First-principles data

1. WTiSiGe$_3$ (space group C2): PBEsol volume 14.8 Å³/atom
2. Cs$_2$ReFBr$_5$ (space group I4mm), (100) surface, d$_{slab}$ = 14.9 Å: PBEsol (remark: not the ground state) largest spin moment on one atom 1.515 μB
3. Ba$_3$Ru$_2$NiO$_9$ (space group P-3m1), Co-on-Ru substitution, sublattice concentration 1/4: r2SCAN+rVV10 (remark: not the ground state) substitution energy 1.89 eV
4. PbMn2I6 (space group C2/m): r2SCAN+D3(BJ) largest spin moment on one atom 4.648 μB
5. TiTaAlN (space group P-6m2), (11-20) surface, d$_{slab}$ = 6.0 Å: HSE12s+SOC density of states within about 0.2 eV of the Fermi level 0.433 states/eV per atom
6. Mg$_4$Zr$_5$ (space group I4/mmm): PET-OMat-S (machine-learned potential) elastic constant C44 33.90 GPa, Poisson's ratio (Hill average) 0.317, longitudinal speed of sound in a polycrystal 4.543 km/s, transverse speed of sound in a polycrystal 2.350 km/s, elastic Debye temperature 277.4 K
7. SnPtO$_4$ (space group P2/m): HSE06 theoretical widest gap near the Fermi level 1.549 eV, theoretical gap between filled and empty levels 1.549 eV
8. Mo$_4$C$_3$Si (space group Pmm2), neutral Si on the C site (site 3 of 3), relative to the pure elements, supercell of 32 atoms: vdW-DF3-opt1 (remark: doubtful: it includes the strain energy of another functional's geometry) formation energy 0.42 eV
9. ordered Ba$_{0.25}$Sr$_{0.75}$S (space group P4/mmm), (110) surface, d$_{slab}$ = 6.1 Å: r²SCAN theoretical band gap 2.95 eV
10. Hf$_2$VC$_3$ (space group I4/mmm): PBEsol (remark: without LO-TO splitting) highest zone-center phonon 762 cm-1
11. MoRuAl$_4$ (space group Cmmm), (100) surface, d$_{slab}$ = 9.0 Å: LDA work function 4.60 eV
12. In2GaP3 (space group Cm): PBEsol formation energy -0.25 eV/atom
13. Y$_2$CoZn (space group Fm-3m): PBEsol density of states within about 0.2 eV of the Fermi level 0.707 states/eV per atom, mean Fermi velocity 4.303 10⁵ m/s, shear modulus (Hill average) 34.74 GPa, Young's modulus (Hill average) 91.59 GPa, elastic constant C11 131.1 GPa, elastic constant C12 60.41 GPa
14. Ca$_2$Ga$_2$O$_5$ (space group Ima2): r²SCAN lattice constant a 14.58 Å, lattice constant b 5.571 Å, lattice constant c 5.351 Å
15. YRhH6 (space group R-3m), Er substituting for Y, 1 in 4: DD-r2SCANH (remark: doubtful) theoretical widest gap near the Fermi level 1.970 eV
16. SnO$_2$ (space group P-3m1), nanosheet, 3 ML: HSE06@PBE theoretical smallest direct gap 4.093 eV [observed: SnO2 (P42/mnm): band gap = 3.6 eV (n-type)]
17. FeIr$_2$Rh, film with its surfaces parallel to the (100) planes, ~8 Å thick ({110} of the parent tetragonal lattice): LDA magnetic moment 0.74 μB/atom
18. TiMnCoGe (space group F-43m): PBEsol+DMFT largest lasting moment of a d shell in the paramagnet 0.070 μB, largest instantaneous moment of a d shell 1.776 μB
19. NaCa$_2$NTe (space group C2/m): r²SCAN volume 22.2 Å³/atom
20. BaCrO$_4$ (space group I4$_1$/amd), Sr-on-Ba substitution, sublattice concentration 1/6: TPSSh theoretical widest gap near the Fermi level 3.319 eV, theoretical gap between filled and empty levels 3.319 eV [observed: undoped BaCrO4 (Pnma): band gap = 2.6 eV]
21. Rh$_3$Ni (space group Pmmm), (110) surface, d$_{slab}$ = 10.8 Å: HSEsol (remark: doubtful: it includes the strain energy of another functional's geometry) surface energy 2.45 J/m2
22. Zn2VFe3O8 (space group R-3m), S substituting for O (next to 3 Fe and 1 Zn), 1 in 16: PBEsol lattice constant a 5.881 Å, lattice constant c 14.98 Å, mean distance from the doped site to its 4 nearest neighbours 2.223 Å, change in volume per atom 2.266 %
23. Ti$_6$Ga$_2$P (space group P-62m): HSE06 density of states within about 0.4 eV of the Fermi level 0.610 states/eV per atom
24. ordered In$_{0.5}$Al$_{0.5}$Sb (space group R3m): r²SCAN volume 32.3 Å³/atom
25. Rb2Sb2Al2O7 (space group P-3m1), F substituting for O (5-fold site), 1 in 14: HSE06 (remark: doubtful: two programs disagree under PBEsol) largest spin moment on one atom 0.509 μB
26. TaNi4P2 (space group P42/mnm): HSE06 density of states within about 0.4 eV of the Fermi level 0.415 states/eV per atom
27. Mg4Pt2Ga3, (100) film, about 14 Å thick (on the ordered crystal's own axes), with Li for the outermost Mg: PBEsol density of states within about 0.2 eV of the Fermi level 0.388 states/eV per atom
28. MgAg$_3$Ga$_3$ (space group R-3): r²SCAN lattice constant a 7.704 Å, lattice constant c 15.62 Å
29. LiSr$_2$RuO$_6$ (space group Fm-3m), neutral Li on the Ru site, 40-site supercell: optB88-vdW density of states within about 0.4 eV of the Fermi level 0.665 states/eV per atom
30. TiAlNb$_2$C$_4$ (space group C2/m): r²SCAN formation energy -0.54 eV/atom
31. YScPd (space group P-62m), (10-10) surface, d$_{slab}$ = 6.1 Å: r2SCAN+SOC (remark: doubtful: it includes the strain energy of another functional's geometry) surface energy 1.30 J/m2
32. Pt$_4$CuAl$_3$ (space group Fmmm): PET-OMAD-S (machine-learned potential) (remark: without LO-TO splitting) highest zone-center phonon 347 cm-1